Calculated properties

Task: estimate the DFT (PBE) result for LiMnVF6 in P312.
Answer: maximum local magnetic moment 4.16 Bohr magnetons, μ_0M_s 0.34 T and energy of the lowest non-ferromagnetic order relative to the ferromagnetic state -27 meV per magnetic atom

Task: estimate the DFT (r2SCAN) result for RbCrH2O in Ama2.
Answer: maximum local magnetic moment 1.98 Bohr magnetons, μ_0M_s 0.00 T and energy of the lowest non-ferromagnetic order relative to the ferromagnetic state -109 meV per magnetic atom

Q: What does DFT (r2SCAN) give for MgMn2Ni3As3 in Imm2?
A: The maximum local magnetic moment is 3.74 Bohr magnetons, the μ_0M_s is 0.65 T, the magnitude of the spin polarisation of the Fermi-level density of states is 49 % and the energy of the lowest non-ferromagnetic order relative to the ferromagnetic state is 42 meV per magnetic atom.

Q: What does DFT (r2SCAN) give for CoPt2Se4 in C2/m?
A: The maximum local magnetic moment is 1.64 Bohr magnetons, the μ_0M_s is 0.00 T, the magnitude of the spin polarisation of the Fermi-level density of states is 0.0 % and the energy of the lowest non-ferromagnetic order relative to the ferromagnetic state is -13 meV per magnetic atom.